Computed values

Calculations on tetragonal MgGa2GeN4 (space group I-42m) with BEEF-vdW yield a bulk modulus of 156 GPa.

Calculations on rhombohedral TaBTe (space group R-3m) with rVV10 yield a bulk modulus of 74 GPa.

With SevenNet-0 (machine-learned potential), we obtain for cubic Sc3Ga (space group Pm-3m) a bulk modulus of 70 GPa.

With PET-OMAD-S (machine-learned potential), we obtain for hexagonal KGeAs (space group P63mc) a bulk modulus of 33 GPa.

With GGA-PBEsol, we obtain for Mg2Sc3AlO8 (space group R-3m) a bulk modulus of 160 GPa.

With GGA-PBEsol, we obtain for orthorhombic Sc2Co2MnRuGe4 (space group C222) (remark: not the ground state) a bulk modulus of 145 GPa.

With GGA-PBEsol, we obtain for NiAu2Zn (space group P4/mmm) a bulk modulus of 172 GPa.

Calculations on cubic LiVOsGe (space group F-43m) with GGA-PBEsol yield a bulk modulus of 198 GPa.

With PET-MAD-S 1.6 (machine-learned potential), we obtain for orthorhombic Cs2Na2PoTe (space group Imma) a bulk modulus of 15 GPa.

With PET-OMAD-S (machine-learned potential), we obtain for cubic CaMg2La (space group Fm-3m) a bulk modulus of 30 GPa.

Calculations on Cs3KRb2Au3I3 (space group Cm) with PET-MAD-S 1.6 (machine-learned potential) yield a bulk modulus of 10 GPa.

Calculations on Mg3Au4Zn (space group P4/mmm) with GGA-PBEsol yield a bulk modulus of 101 GPa.